{"formula": "cubic perovskite NbBaO3", "case": "crystal structure from r2SCAN", "xc": "GGA-PBEsol", "ballistic conductance per area (across the (001) plane) [×10¹⁵ S/m²]": 0.436, "ballistic conductance per area (across the (110) plane) [×10¹⁵ S/m²]": 0.498, "ballistic conductance per area (across the (111) plane) [×10¹⁵ S/m²]": 0.514}